Calculated properties

formula  case  method  remark  result
Si0.5Ge0.5(100)-(2×1), with one H on each dimer atom  etch step (*Si)SiF3 + HF(g) → *SiH + SiF4(g) (HF breaking the last Si-Si back bond; once the site has reacted with 2 HF), at the Si that starts bonded to F at 1.58, F at 1.59, F at 1.59 and Si at 2.33 Å, whose 2.33 Å bond breaks, 1.22 nm² cell  rev-vdW-DF2//r²SCAN+rVV10  not checked against measurements; may include the relief of strain in an etched pit; one random arrangement of the alloy  ΔE (separated reactants → separated products) -1.23 eV; energy change on forming the adsorbed products from the separated reactants -1.51 eV; desorption energy of the gas-phase product 0.27 eV
ring cleavage of surface-bound cyclo[CCHCHCHCH] to give the open-chain species CHCHCHCCH* on Ru(10-11)  -  optB88-vdW//rev-vdW-DF2  not checked against measurements  surface reaction energy ΔE, each adsorbate in its own cell -0.40 eV
bare Cu(111)  reaction RuO4 → RuO4* (between the inhibitors) at a full inhibitor layer of aniline (bound by aniline → C6H6N* + ½ H2; 5.4 per nm²), less one molecule per cell,, 1.48 nm² cell  rev-vdW-DF2//r²SCAN+rVV10  not checked against measurements  energy of the adsorbed products relative to the separated reactants -2.23 eV
elementary step TaF4* + * → TaF3* + F* on TaSi2(10-12) with Si termination  -  RPBE//rev-vdW-DF2  this method puts whole depositions too far uphill  surface reaction energy ΔE, each adsorbate in its own cell 0.38 eV
scission of surface-bound Al(CH3)2ClF into surface-bound Al(CH3)ClF and CH3 on the Al/Rh termination of RhAl(110)  -  RPBE//rev-vdW-DF2  this method puts whole depositions too far uphill  surface reaction energy ΔE, each adsorbate in its own cell -0.28 eV
the reaction CH2C* → CH2* + C* on Si-terminated tetragonal MoSi2(112)  -  r²SCAN+rVV10//rev-vdW-DF2  not checked against measurements; the surface itself rearranges  surface reaction energy ΔE, each adsorbate in its own cell 0.84 eV
Al(CH3)2Cl* + RuCl4* → Al(CH3)2Cl2* + RuCl3* step on the (100) surface of RuAl with Al termination  -  RPBE//rev-vdW-DF2  this method puts whole depositions too far uphill; a bond is so stretched that an adsorbate may be little more than its pieces  surface reaction energy ΔE, each adsorbate in its own cell -0.08 eV
the reaction SiClN(C(CH3)(NCH(CH3)2))(CH(CH3)2)* → SiN(C(CH3)(NCH(CH3)2))(CH(CH3)2)* + Cl* on Si-terminated NiSi2(111)  -  optB88-vdW//rev-vdW-DF2  not checked against measurements  surface reaction energy ΔE, each adsorbate in its own cell -0.19 eV